r²SCAN+U+rVV10, averaged at 300 K run on VCsBr3 in P63/mmc finished: mean hole effective mass mh* = 7.96 m0
r²SCAN+rVV10 run on Cd3CuCsTe4 in Cm finished: crystallographic density Dx = 5.67 g/cm^3, E_coh per atom = 2.64 eV/atom
r²SCAN+rVV10 run on NbRbOCl4 in C2 finished: static dielectric constant ε0 = 6.1
r²SCAN run on Pt4Al4Si3 in P-43m finished: spectral bandwidth of optical hyperbolicity = 0.00 eV, C* value in CIELAB colour space = 14, color coordinate L* = 87, CIELAB red–green component = -4, b* = 13, plasma energy (minimum over polarisation directions) = 3.98 eV
the Bethe-Salpeter equation (on r²SCAN's bands) run on Ba6N3HBr2 in P-3m1 finished: total oscillator strength of the first bright excitonic transition = 0.17 per nm³, energy of the lowest singlet exciton relative to the lowest triplet = 62.3 meV, oscillator strength f of the lowest-energy bright exciton, maximized over light polarization = 0.2 per nm³, Eb^BSE (lowest singlet exciton) = 0.341 eV, energy offset ΔE of the lowest optically bright exciton from the lowest singlet state = 254 meV
r²SCAN+rVV10 run on Ti2O3(OH)2·2H2O in P21/m finished: crystallographic density Dx = 2.80 g/cm^3, E_coh per atom = 4.88 eV/atom
r²SCAN run on BaSnCl4 in Amm2 finished: crystallographic density Dx = 3.51 g/cm^3, E_hull (compound itself excluded from the hull) = 31 meV/atom, E_coh per atom = 3.76 eV/atom
r²SCAN, from the optical spectrum run on Sn4IrNa in I4/mcm finished: ħω_p (Drude) = 2.66 eV